Calculated properties

Calculations on the ZrB2 (10-11) [P6/mmm]/GeO2 (110) [P42/mnm] interface with r2SCAN+rVV10 (remark: this method failed a lab check: work of separation) yield a work of separation W_sep of 1.74 J m-2.
Calculations on the Ta2N (0001) [P-31m]/Cu (111) [Fm-3m] interface with r2SCAN+rVV10 yield a work of separation W_sep of 4.47 J m-2, a d_min (film–substrate) of 2.50 Å and a ΔΦ (Ta2N relative to Cu) of 0.305 eV.